Computed values

* Ga5As4Sb [Cm], +3% uniaxial strain along [010]: DFT-PBEsol (remark: doubtful) strain energy 6.472 meV per atom
* MgCdSn2O6 [R3], +1% biaxial strain in the (0001) plane: MACE-MPA-0 (machine-learned potential) strain energy 2.355 meV per atom, ⟨σ∥⟩ (tension positive) 3.043 GPa
* PdAu2In3 [Cmmm], -3% biaxial strain in the (100) plane: PET-OMAD-S (machine-learned potential) (remark: doubtful: it relaxed to a cell whose proportions differ from the given one's by over 8%) strain energy 13.68 meV per atom, ⟨σ∥⟩ (tension positive) -3.833 GPa
* monoclinic ordered Sn0.1Si0.4Ge0.5 [Cm, #8], +4.5% [001] uniaxial strain, lateral dimensions fixed: DFT-PBE (remark: doubtful) strain energy 20.05 meV per atom
* Zn3As2 [Ia-3], +2% biaxial strain in the (001) plane, other dimensions held: PET-OMat-S (machine-learned potential) strain energy 6.370 meV per atom, ⟨σ∥⟩ (tension positive) 2.254 GPa
* CdZn4Se5 [I-4m2], +2.4% biaxial strain in the (001) plane, other dimensions held: PET-MAD-S 1.6 (machine-learned potential) strain energy 10.14 meV per atom, ⟨σ∥⟩ (tension positive) 2.698 GPa
* rhombohedral Al2LaO6Y [R32, #155], +2.4% biaxial strain parallel to (0001): DFT-PBEsol strain energy 16.25 meV per atom, ⟨σ∥⟩ (tension positive) 10.33 GPa
* monoclinic CdO3SZn3 [Pm, #6], +1.5% biaxial strain parallel to (001): DFT-r2SCAN strain energy 2.444 meV per atom, ⟨σ∥⟩ (tension positive) 1.731 GPa
* monoclinic Ge8Pd5Pt3 [Pm, #6], +1% (100) biaxial strain, out-of-plane dimension fixed: MACE-MPA-0 (machine-learned potential) strain energy 2.538 meV per atom, ⟨σ∥⟩ (tension positive) 2.372 GPa
* orthorhombic O8Ru3Ti [Immm, #71], +1.6% biaxial strain parallel to (001): GFN1-xTB (tight binding) strain energy 6.233 meV per atom, ⟨σ∥⟩ (tension positive) 5.671 GPa
* HfZrSe4 [P-3m1], +1.2% shear strain between [1-100] and [11-20]: PBE+D3(BJ) strain energy 0.515 meV per atom, σ_shear 0.565 GPa
* rhombohedral ordered Mg0.4Zn0.6O [R3m, #160], -1.6% biaxial strain parallel to (0001): PET-OMat-S (machine-learned potential) strain energy 4.802 meV per atom, ⟨σ∥⟩ (tension positive) -3.954 GPa